- amorphous indium gallium zinc oxide with an atomic ratio of In:Ga:Zn = 2:2:1, O atom (bonded to 2 Ga and 1 Zn at 1.82 to 1.99 Å), undefected host, quenched structure no. 7: r2SCAN with semicore states (remark: such values missed their lab check; a learned potential made the glass) ¹⁷O quadrupolar coupling constant C_Q 5.10 MHz
- clean ruthenium (0001) surface, TiCl4 adsorbed on a full inhibitor layer of aniline (bound by aniline → C6H6N* + ½ H2; 1.9 per nm²), less one molecule per cell,, 1.57 nm² surface unit cell: rev-vdW-DF2//r2SCAN+rVV10 (remark: not checked against measurements) energy change on adsorption of the intact molecule (negative if bound) -2.90 eV
- TiN (titanium mononitride), (Pd_Ti + V_Ti) complex, at the lowest point of the migration energy curve: RPBE (remark: a rival form or path lies close; not checked against measurements) defect relaxation volume 3.4 Å³
- the reaction CO2* → CO* + O* on Si-terminated Mo5Si3(110): harmonic transition-state theory on rev-vdW-DF2 (remark: this method missed its lab check on barriers) base-10 logarithm of the forward reaction rate constant in s⁻¹ at 200 °C 8.2, base-10 logarithm of the forward reaction rate constant in s⁻¹ at 300 °C 9.2, base-10 logarithm of the forward reaction rate constant in s⁻¹ at 400 °C 9.8, base-10 logarithm of the per-site reverse rate constant in s⁻¹ at 300 °C and unit coverages -4.1, log10 of the reaction probability per gas-surface collision at 300 °C -1.8
- wurtzite AlN co-doped with Mg (4.17% of cation sites) and Ta (2.08% of cation sites), fully relaxed, single Al₄₅Mg₂TaN₄₈ SQS, single domain: HSE06 (remark: the same calculation in r2SCAN+rVV10 missed its lab check) piezoelectric coefficient d33 6.3 pm/V, piezoelectric coefficient d31 -2.5 pm/V, piezoelectric coefficient d15 -2.7 pm/V, clamped-film piezoelectric coefficient d33,f along c 4.68 pm/V
- MoOCl₂ on Mo/N-terminated β-Mo₂N(001): rev-vdW-DF2 (remark: this method missed its lab check; some starts fell apart, so it may be short-lived) Ead (negative = bound) -5.01 eV, formation energy relative to Mo(s), HCl(g), H₂O(g) and H₂(g) -3.93 eV
- the reaction Al(C2H5)Br2* → Al(C2H5)Br* + Br* on Al-terminated γ-TiAl(110): RPBE//rev-vdW-DF2 (remark: this method puts whole depositions too far uphill) reaction energy with each species adsorbed separately 0.01 eV
- additional O atom in a-Ru₃₇Ta₃₇N₂₆, averaged over cells: r2SCAN on a learned potential's geometries (remark: an unconverged hop may be higher; a learned potential made the glass) mean hop length along the easiest endless path 1.2 Å
- InGaZnO₄ with an amorphous structure, O atom (bonded to 2 In and 1 Zn at 1.90 to 2.19 Å), undefected host, quenched structure no. 2: LAK on r2SCAN geometries (remark: such values missed their lab check; a learned potential made the glass) ¹⁷O quadrupolar coupling constant C_Q 3.60 MHz
- clean copper (111) surface, reaction [C2H5O]* + Hf(OtBu)4 → OtBu* + [C2H5O]Hf(OtBu)3 (Hf(OtBu)4 = tetrakis(tert-butoxo)hafnium) at a full inhibitor layer of ethanol (bound by EtOH → C2H5O* + ½ H2; 4.7 per nm²), 1.48 nm² surface unit cell: r2SCAN+rVV10 (remark: not checked against measurements; a surface atom is drawn up, over an unknown barrier) reaction energy from the separated reactants to the separated products 1.55 eV
- a-HfO₂/ML-WSe₂, O atom (bonded to 4 Hf at 2.09 to 2.44 Å; 3.0 Å into the amorphous HfO2 from the interface) in a stack: PBEsol ΔSCF on HSE06+D3(BJ) geometries (remark: atoms' shifts narrowly missed their lab check; one small model of the interface) core-level shift (CLS) of O 1s from its mean binding energy at interior sites of the amorphous HfO₂ -0.13 eV, O 1s binding-energy shift in the initial-state approximation, referenced to the mean line inside the amorphous HfO₂ layer -0.13 eV, final-state screening component of the O 1s XPS shift from the mean line in the bulk-like region of the amorphous HfO₂ 0.00 eV
- zinc-blende GaAs in F-43m, C on As's site: r²SCAN Bader charge on C for defect charge state q = -1 -1.42 e
- Te–La pair (neutral atoms, isolated), lowest-energy state found, with respect to the isolated atoms: scalar-relativistic r2SCAN (remark: not checked against measurements; r2SCAN's free La atom has a configuration that isn't the lowest in CCSD(T)) V(r = 1.2 Å) 153.0 eV, V(r = 1.3 Å) 107.4 eV, V(r = 1.4 Å) 75.30 eV, V(r = 1.5 Å) 52.41 eV, V(r = 1.6 Å) 36.29 eV, V(r = 1.8 Å) 16.20 eV
- Ce:HfO₂ in the non-polar Pbcn phase, 6.25% Ce on cation sites, in-plane lattice fixed to the polar phase's (001) plane at +2% biaxial strain, most stable orientation of this phase, one Hf₃₀Ce₂O₆₄ special quasirandom structure: r²SCAN (remark: not checked against measurements) short lattice constant of the pseudocubic cell 5.159 angstrom, intermediate pseudocubic lattice parameter 5.374 angstrom, maximum pseudocubic lattice parameter 5.551 angstrom
- gas-phase reaction InCl2(OEt) → InCl(OEt) + Cl: r2SCAN-D4//PBE0-D3(BJ) (remark: not checked against measurements) DH_298 (bond dissociation enthalpy) 353.8 kJ/mol
- amorphous SiO₂ film surface with an areal OH density of 4.1/nm², reaction O-H* + Ru(dmpd)2 → O-Ru(dmpd)* + Hdmpd (Ru(dmpd)2 = bis(2,4-dimethylpentadienyl)ruthenium), in-plane cell area 1.45 nm², pressure of the gas 10 Pa: transition-state theory on ωB97M-V//r2SCAN+rVV10 (remark: r2SCAN+rVV10 missed its lab check on sticking probabilities; a higher saddle may lie on the way; a lower path may exist; one patch of a glass that a learned potential made; the saddle may be that of another motion; the slab has a lower form) Arrhenius activation energy referenced to the adsorbed state at 250 °C 1.51 eV, log10 of the forward rate constant from the adsorbed state (s⁻¹) at 250 °C -2.0, log10 kr (reverse reaction, kr in s⁻¹) at 250 °C 4.9, decadic logarithm of the reaction probability per incident molecule at 250 °C -7.9